cristobalite-like germanium diselenide in #122, Sb_Ge, atoms exchanged with reservoirs of the pure elements by rev-vdW-DF2 with HSE06 band edges (remark: not checked against measurements) => defect formation energy at mid-gap 0.89 eV, q minimizing the formation energy E_f(q) at EF = Eg/2 above the VBM -1 e
wurtzite Al0.67Sc0.33N with 2.08% Si on the cation sublattice and 2.08% C on the anion sublattice, stress-free, Al31Sc16SiCN47 SQS supercell, one configuration by DFT-LDA (remark: the same calculation in r2SCAN+rVV10 missed its lab check) => thickness-extensional coupling factor squared, k_t² 26.0 %